First-principles data

Calculations on ordered Ga₀.₈Al₀.₂P(100) (Imm2) (5.8 Å slab) with DFT (PBE) yield a computed band gap of 0.52 eV.

Calculations on Zn₃S₂Se(100) (Imm2) (7.7 Å slab) with DFT-LDA yield a computed band gap of 2.18 eV.

Calculations on the (11-20) surface of CdHgZnTe3 (P3m1) (9.0 Å film) with DFT (PBEsol) yield a computed smallest valence-to-conduction band gap at the same k-point of 1.201 eV.

With r2SCAN+D3(BJ), we obtain for W3MoS4Te3Se (Pm) a harmonic average of the effective mass of holes over crystal directions of 1.092 m_0 and an excess enthalpy over a mechanical mixture of Pm W₃MoS₄Se₄ and Pm W₃MoS₄Te₄ of -8.526 meV/atom.

Calculations on TiWTe₈ (P422) with PET-MAD-S 1.6 (machine-learned potential) yield a formation energy per atom of -0.23 eV per atom.

Calculations on a (100)-oriented film of strontium monosilicide (roughly 9 Å in thickness, outermost Sr sites occupied by Ca) with DFT-LDA yield an average distance from each atom to its closest neighbor of 2.746 angstrom, a vertical height h between the lowest and highest atoms of 6.787 angstrom and a nearest-neighbour separation between a substitutional atom and the host film of 2.997 angstrom.

With DFT (PBE), we obtain for half-Heusler VFeSb(110) (6.1 Å slab) (remark: doubtful) a work function φ of 4.48 eV.

Calculations on Sc₃Hf₂ZrFeTe₂ (Amm2) with DFT (PBE) yield a formation energy per atom of -0.56 eV per atom.

With PET-OMAD-S+D3(BJ) (machine-learned potential), we obtain for CaBrCl (P2/m) an average volume per atom of 28.9 Å³ per atom.

With r2SCAN meta-GGA, we obtain for a neutral H monovacancy in Cu₂H (C2/m) (periodic cell with 36 atoms) a DOS within ~0.4 eV of E_F of 0.176 states/eV per atom.

With PET-OMat-S (machine-learned potential), we obtain for Fe₃Co₂(010) (Fmmm) (7.9 Å slab) a surface formation energy of 2.37 J m-2.

With DFT (PBEsol), we obtain for MoGaAs (I4mm) a formation energy per atom of -0.28 eV per atom.